Simulation summary

C7H8N2O2 (space group P-1)
functional: r2SCAN+rVV10
shear modulus of elasticity: 5.6 GPa
Young's modulus E: 14.6 GPa
Poisson ratio: 0.30
volumetric mass density: 1.46 g/cm³
bulk modulus B: 11.1 GPa
universal elastic anisotropy index: 8.1

Ga6IrRhBa2 (space group C2/m)
functional: DFT (r2SCAN)
color coordinate L*: 78
CIE 1976 a* coordinate: -1
CIE b*: 0.00
C*: 1